MACE-MPA-0 (machine-learned potential) predicts that monoclinic GeSi4Sn3 in P2 (-3% (001) biaxial strain) has an E(ε) − E(0) of 11.27 meV/atom and an average of the two in-plane principal stresses (tension taken as positive) of -2.290 GPa.